Computed values

crystal; symmetry; system; functional; remark; result
MnSnSb₂O₈; C2/m; -; DFT-PBE; -; "density ρ 5.149 g/cm3; ⟨dNN⟩ 1.935 Å; a-axis length 8.903 Å; lattice constant b 5.879 Å; c-axis lattice parameter 6.721 Å; angle β between the conventional lattice vectors a and c 91.78 degrees"
Al₂Ga₂PSb₃; Amm2; -; DFT-PBEsol; -; "G_VRH 32.55 GPa; Hill Young's modulus EH 82.30 GPa; maximum zone-centre phonon frequency ω_max of the modelled cell 349.9 cm^-1; formation energy referenced to the Amm2 phases of Ga₄PSb₃ and Al₄PSb₃ 6.054 meV per atom; Poisson's ratio (Hill) 0.264; Vickers hardness predicted by an empirical model 4.915 GPa"
Sn₅SiGe₆; P3m1; neutral missing Ge atom (site 4 of 6), cell size N_atoms = 36; DFT-PBEsol; doubtful; net spin magnetic moment per cell 0.007 Bohr magnetons
BaSrZr₂O₆ (barium strontium zirconium oxide); I4mm; -; rigid-ion Morse (force field); doubtful; mean atomic volume 14.6 A^3/atom